Calculated properties

Ca3SSe2 (space group P-6m2), (11-20) surface, 10.2 Å film by r2SCAN+rVV10 -> ionization energy 4.85 eV
HfZrSSe2Te, sheet by optB88-vdW -> ionization energy 5.28 eV